Simulation summary

When MgIn4Sn in #187 is calculated with DFT-r2SCAN, the states at the Fermi level per eV per atom of its element (In 5s) is 0.13, the states at the Fermi level per eV per atom of its element (In 5p) is 0.32, the states at the Fermi level per eV per atom of its element (Sn 5s) is 0.071 and the states at the Fermi level per eV per atom of its element (Sn 5p) is 0.51. We ran DFT-r2SCAN on CaRu2GeAs in #107 and found that its states at the Fermi level per eV per atom of its element (Ca 3d) is 0.34, its states at the Fermi level per eV per atom of its element (Ru 4d) is 0.79, its states at the Fermi level per eV per atom of its element (Ge 4s) is 0.078, its states at the Fermi level per eV per atom of its element (Ge 4p) is 0.21, its states at the Fermi level per eV per atom of its element (As 4s) is 0.053 and its states at the Fermi level per eV per atom of its element (As 4p) is 0.21. We ran DFT-r2SCAN on Ti5In in #189 and found that its states at the Fermi level per eV per atom of its element (Ti 3d) is 0.80, its states at the Fermi level per eV per atom of its element (In 5s) is 0.012 and its states at the Fermi level per eV per atom of its element (In 5p) is 0.14. When CsRbPo4 in #123 is calculated with r2SCAN+rVV10, the states at the Fermi level per eV per atom of its element (Po 6p) is 0.43.